At the DFT-r2SCAN level, the (100) Hf2NbGe2 surface in No. 127 shows an electron work function of 4.0 eV. At the DFT-r2SCAN level, the (100) Y6InSi2 surface in No. 71 shows an electron work function of 3.1 eV. At the DFT-r2SCAN level, the (310) Ta11V4 surface in No. 136 shows an electron work function of 4.1 eV. According to DFT (LDA), the (0001) Zr5Sn3 surface in No. 193 has an electron work function of 3.6 eV. At the DFT-r2SCAN level, the (110) La3Ni3Sb4 surface in No. 220 (spin-restricted) shows an electron work function of 3.8 eV. According to r²SCAN+rVV10, the (100) ErBi surface in No. 225 has an electron work function of 4.0 eV. According to DFT-r2SCAN, the (151) surface of ScNbB3 in Cmcm has an electron work function of 3.7 eV. At the DFT-r2SCAN level, the (112) Zr2TiRh3 surface in No. 71 shows an electron work function of 4.2 eV. According to DFT-r2SCAN, the (110) Sc2NiSi3 surface in No. 69 (spin-restricted) has an electron work function of 4.2 eV. At the DFT-r2SCAN level, the (114) Pd12GaBi3 surface in No. 123 shows an electron work function of 4.5 eV. According to r²SCAN+rVV10, the (021) AgTe5 surface in No. 63 has an electron work function of 4.7 eV. According to DFT-r2SCAN, the (111) Pd5SnP surface in No. 123 has an electron work function of 4.7 eV. At the DFT-PBEsol level, the (010) ScHf2Sb surface in No. 63 shows an electron work function of 3.0 eV. At the DFT-r2SCAN level, the (331) D03 Ta3W surface in No. 225 shows an electron work function of 4.3 eV. According to DFT-r2SCAN, the (110) surface of Th2NiRu in Fm-3m (no spin) has an electron work function of 2.9 eV. According to DFT-r2SCAN, the (113) MnNi9Ga2 surface in No. 123 has an electron work function of 4.7 eV.